When the breaking of the Ge-H bond by aqueous OH⁻ in germanium modeled as the cluster GeH(GeH3)F-H (3 further explicit waters, etchant at 1 mol/L, associative path) is calculated with ωB97M-V/C-PCM//B3LYP-D4 (remark: this method missed its lab check; in ωB97M-V/SMD it lies below a neighboring minimum, so is no barrier from that side), the relative Gibbs energy of the third transition state (hydrogen transfer, 25 °C, separated reactants = 0) is 84.7 kJ/mol. We ran LDA on r²SCAN+rVV10 geometries on a free-standing (001) film of 6 cation layers cut from polar orthorhombic (Pca21) HfO2 (polar axis c, with 2 H2O taken up on each face per 26 Å² cell, faces named by its polarization as cut) (remark: not checked against measurements; the film left that phase as it relaxed, and what it became depends on the search; sensitive to the arrangement of H) and found that its E_vac at the face with positive polarisation charge referenced to E_vac at the face with negative polarisation charge is 0.01 eV. When the Ga–N bond-breaking reaction of the GaN model cluster Ga(OH)2(H2O)-NHGa(OH)2(H2O) with AcOH in water (3 further explicit waters, etchant at 1 mol/L, a path on which the metal first binds the new group) is calculated with B3LYP-D4/C-PCM (remark: this method missed its lab check; the metal has fewer neighbors than in many solids, so may react far more easily than its film; the metal may hold too few waters; ωB97M-V's barriers on metals are below measured ones; forms with a further bridge, which can be much lower, were left out), the Gibbs free energy at 25 °C of the upper point relative to the lower point (points taken from the ωB97M-V barrier) is 44.4 kJ/mol. We ran r²SCAN molecular dynamics on one impact of a neutral 25 eV Ar atom on Si(100)-2×1 fully covered by H-Si-Si-H dimers (incident along the normal, on a line that passes 1.92 Å from Si 1.2 Å below the top and 0.14 Å from Si 2.5 Å below the top, slab at 0 K, at the moment of the greatest force on the projectile) (remark: the slab is thin for this impact; one trajectory, not a mean) and found that its projectile depth below the topmost host atom (negative if above) is 1.13 Å. We ran rev-vdW-DF2 on the reaction Al(CH3)3* → Al(CH3)2* + CH3* on Al-terminated θ-CuAl2(001) precovered with 1.6 acac per nm² (1.83 nm² cell, acac: acetylacetonate) (remark: this method missed its lab check on clean surfaces' barriers; it binds differently on the clean surface; the clean surface's cell may differ in width) and found that its coverage-induced shift of the transition-state energy from its clean-surface value, both relative to the gas phase is 0.12 eV. When F on Si's site in WSi2 (space group I4/mmm) is calculated with PBEsol + defect scattering theory (remark: not checked against measurements; only the initial slope, as a whole at.% may add far less; may not be converged with the cell's size), the orientationally averaged specific residual resistivity (dilute limit) is 142 μΩ cm per at.%. When ScZn12 (space group I4/mmm, No. 139) is calculated with RPBE//rev-vdW-DF2 (remark: not checked against measurements), the ΔG_f(200 °C), harmonic approximation is -0.113 eV/atom, the ΔG_f(300 °C), harmonic approximation is -0.111 eV/atom and the ΔG_f(400 °C), harmonic approximation is -0.109 eV/atom. When the reaction RuO4 → RuO3* + O* at a full inhibitor layer of isopropanol (bound by iPrOH → C3H7O* + ½ H2; 3.8 per nm²), less one molecule per cell, on pristine Ru(0001) (1.57 nm² cell) is calculated with r²SCAN+rVV10 (remark: an unconfirmed saddle), the reacting Ru-O distance at the transition state (shorter of two) is 2.01 Å and the d_long(Ru-O) of the reacting pairs at the TS is 2.39 Å. We ran HSE06 ΔSCF on r²SCAN+rVV10 geometries on a Ta atom (in C2H5Cl3Ta; bonded to C and 3 Cl, and to 2 O of the surface) of the adsorbed product of the step O-TaCl4* + BEt3 → O-TaEtCl3* + BEt2Cl (earlier: TaCl5 binds at O-H and loses Cl as HCl) on α-cristobalite SiO2(101) with 4.9 single silanols per nm² (coverage 0.61 per nm²) (remark: its lab check passed, but had no case like this; its calibration, in a metal, may not carry over; the product may have lower forms; less sure for a transition metal in a compound) and found that its Ta 4f7/2 binding energy (referenced to the vacuum level of the adsorbate-free surface, calibrated to one measured line) is 32.71 eV. When the reaction SiHCl(g) → SiHCl* (addition to dangling bonds; the Si atom bridges the two sites) at the two atoms of one dimer (bare Ge and bare Ge) on H/Si(001)-(2×1), H-covered everywhere but the reaction site (2.36 nm² cell) is calculated with ωB97M-V//r²SCAN+rVV10 (remark: not checked against measurements; one of the step's bonds has already formed), the pre-reaction adsorption energy, negative when bound is -1.90 eV. We ran r²SCAN+rVV10 on the reaction Si-O + HCl → Si-Cl + H-O of one molecule with one Si-O bond in organosilicate glass (SiCOH) with one methyl group to each Si (modelled as Si22C22O33H66) (at one 1.61 Å bond picked as typical, with the attacked Si bonded to 3 O and 1 C, and the leaving O to 2 Si at an angle of 149° to the bond) (remark: this method missed its lab check on reaction energies; the glass is a bond-switching model) and found that its reaction free energy (25 °C, 1 bar of each gas) is 0.98 eV, its reaction free energy (400 °C, 1 bar of each gas) is 1.54 eV and its reaction free energy (900 °C, 1 bar of each gas) is 2.25 eV. When interstitial H near the interface of SiO2 on Si0.75Ge0.25(001) strained to Si (3.9 Å into the Si0.75Ge0.25 from interface 2, bonded to 2 Si at charge +1, bonded to 1 Si at charge -1) is calculated with DFT-HSE06 (remark: one site in one model; a metastable level; this method missed its lab check), the vertical trap level above E_V of Si0.75Ge0.25, charge state +1 → 0 is 0.70 eV, the structural relaxation energy after vertical charging, q = +1 to q = 0 is 0.12 eV, the vertical trap level above E_V of Si0.75Ge0.25, charge state 0 → +1 is 0.44 eV, the structural relaxation energy after vertical charging, q = 0 to q = +1 is 0.15 eV and the mass-weighted displacement ΔQ between charge states +1 and 0 is 1.6 amu^½ Å. We ran DFT-r2SCAN on the 13 O atoms (those within 4 Å of the defect) at an O vacancy holding one H (charge +1; as H on metal; the missing O was bonded to 2 In, 1 Ga and 1 Zn; nearest metals Ga at 1.8 Å, In at 2.1 Å, Zn at 2.5 Å, In at 2.5 Å and In at 3.6 Å) in amorphous In-Ga-Zn oxide (In:Ga:Zn = 2:3:1) (remark: not checked against measurements; a learned potential made the glass; without the cell's charged background, about 0.2 eV higher per unit of positive charge) and found that its mean initial-state ΔE_B(O 1s) relative to the same atoms with no defect is 0.17 eV. We ran r²SCAN+rVV10 on a free-standing (100) slab of tetragonal (P42/nmc) Hf0.5Zr0.5O2 with 8 cation layers (indexed on a 3.6 × 3.6 × 5.2 Å cell, Hf and Zr in alternate planes, 2×1 cell, bare) (remark: not checked against measurements; it may have no barrier to the lower form; only metastable) and found that its surface excess stress parallel to the cell edge of length 10.36 Å (positive values indicate tension) is 0.45 N/m, its surface stress component perpendicular to the 10.36 Å axis (positive in tension) is 7.82 N/m and its magnitude of the surface shear stress along the 10.36 Å cell edge is 0.20 N/m. We ran ωB97M-V//ωB97X-D3(BJ) on the gas-phase dissociative electron attachment e⁻ + SiH3(iBu) → SiH3⁻ + iBu (remark: not checked against measurements) and found that its thermodynamic energy threshold E_thr at 0 K is 2.22 eV. When the aqueous cleavage of the Si-O bond of SiF3-OSO2OH (a cluster model of SiO2 in sulfuric acid) by H3PO4 (3 further explicit waters, etchant at 1 mol/L, associative path) is calculated with ωB97M-V/C-PCM//B3LYP-D4 (remark: this method missed its lab check), the largest free energy barrier at 25 °C measured from the reactants or any preceding minimum is 39.4 kJ/mol and the log10 k (Eyring, per bond, k in s⁻¹, 25 °C, 1 M etchant) is 5.9.